Computed values

Crystal; Symmetry; Case; Theory; Remark; Result
alpha-UNa2O4; -; (100) face, 5.7 Å thick; HISS+SOC; doubtful: the k-points may have missed a band edge, or a crossing of bands; E_vac − E_CBM 2.21 eV
AgPbBr3; Pm; -; r2SCAN+rVV10; -; "theoretical widest DOS gap near the Fermi level EF 2.657 eV; theoretical occupied-unoccupied gap 2.657 eV"
Cu3Ag2; P4_2/m, tetragonal; neutral vacant Cu site (Vac_{Cu}) (next to 4 Ag and 8 Cu), 30-atom simulation cell, Ag-rich chemical potentials; DFT-PBEsol; -; formation energy E_f 1.13 eV
InRh2P; Pmmn, orthorhombic; -; hybrid DFT (HSE06); -; DOS within ~0.4 eV of EF 0.258 states/eV per atom
LaSc2Rh9; C2/m; -; DFT (r2SCAN); -; DOS within ~0.4 eV of EF 0.942 states/eV per atom
AlGa3As2Sb2; P1, triclinic; Sn substituting for Ga (Sn_{Ga}) (site 2 of 3), on 1 of 12 sublattice sites; DFT (r2SCAN); -; substitution energy E_sub 1.26 eV
Zr2N; P-3m1, trigonal; (10-10) face, 5.6 Å thick; DFT (r2SCAN); -; specific surface energy 2.37 J/m^2
Al3GaPd4; R3, rhombohedral; neutral vacant Ga site (Vac_{Ga}), 32-atom host supercell, chemical potentials taken from the elemental phases; MACE-MPA-0 (machine-learned potential); -; formation energy E_f 1.89 eV
Ga2CuSc; Cmcm, orthorhombic; (001) face, 9.5 Å thick; DFT (r2SCAN); -; electron work function 4.36 eV
BiSrLi; Pnma, orthorhombic; (100) face, 8.1 Å thick; DFT-PBEsol; doubtful: the cells may differ in a second way, such as a distortion that only some of them made, so their differences needn't come from the stated change; specific surface energy 0.79 J/m^2
PdPt4Ti5; P4/mmm, tetragonal; (110) face, 3.9 Å thick; DFT-PBEsol; -; electron work function 4.23 eV
Au3Ag4Sn2; C2/m; neutral Sn-on-Ag antisite (next to 4 Ag, 4 Au and 4 Sn), 36-atom cell, from the pure elements; DFT (r2SCAN); -; formation energy E_f 0.56 eV
Zn2HgTe3; Cc, monoclinic; -; hybrid DFT (HSE06); -; "theoretical widest DOS gap near the Fermi level EF 1.353 eV; theoretical occupied-unoccupied gap 1.353 eV"
CuIr4; I4/m, tetragonal; (101) face, 12.8 Å thick; hybrid DFT (HSE06); doubtful: it includes the strain energy of another functional's geometry; specific surface energy 3.00 J/m^2
ZnAl2Te4; I-4; Hg substituting for Al (site 2 of 2), 1 in 10; DFT (r2SCAN); -; "lattice constant a 6.025 angstrom; c lattice constant 12.01 angstrom; average distance from the dopant site to its 4 nearest neighbors 2.817 angstrom; volume change per atom 0.293 %"
GaInBP3; Cm, monoclinic; (010) face, 9.1 Å thick; hybrid DFT (HSE06); -; theoretical minimum vertical band gap 1.739 eV
TcRb2Cl6; Fm-3m, cubic; neutral vacant Tc site (Vac_{Tc}), 36-atom host supercell, chemical potentials taken from the elemental phases; DFT (LDA); doubtful: it includes the strain energy of another functional's geometry; formation energy E_f 5.39 eV
Pt3B2; R-3c, rhombohedral; -; BLYP; -; DOS within ~0.4 eV of EF 0.147 states/eV per atom
Al6InScN8; P3m1, trigonal; -; DFT (r2SCAN); -; "lattice constant a 3.200 angstrom; c lattice constant 20.74 angstrom"
CuGdO3; Pnma, orthorhombic; (100) face, 6.2 Å thick; hybrid DFT (HSE06); -; net magnetization 1.40 μB/atom
ZnMgO2; Pmc2_1, orthorhombic; neutral interstitial H (H_{i}), 32-atom host supercell, chemical potentials taken from the elemental phases; MACE-MPA-0 (machine-learned potential); -; formation energy E_f 1.02 eV
Rh5Si3; Pbam, orthorhombic; -; OFR2; -; DOS within ~0.4 eV of EF 0.474 states/eV per atom
Cu5AgNi2; Pmm2, orthorhombic; (110) face, 10.4 Å thick; hybrid DFT (HSE06); doubtful: it includes the strain energy of another functional's geometry; specific surface energy 1.27 J/m^2
EuCuSb; P63/mmc; neutral Cu-on-Sb antisite, 24-atom cell, from the pure elements; DFT-PBEsol; -; formation energy E_f 2.52 eV